DFT results

1. C14 Os2Zr, (11-22) face: r2SCAN meta-GGA E_vac − E_F 4.39 eV
2. BeCdS2 (Pna2_1): r2SCAN meta-GGA ε_elec from r2SCAN 5.32
3. Zr3Cu4Ge2 (P-62m), (30-31) surface: r2SCAN meta-GGA surface energy γ 1.99 J m-2
4. Si3Ta4V (I4/mcm): r2SCAN meta-GGA mass per unit volume 11.78 g/cm^3, energy above the lowest-energy combination of other phases 43 meV atom⁻¹, cohesion energy 6.96 eV/atom, Fermi-level density of states 0.42 per eV per atom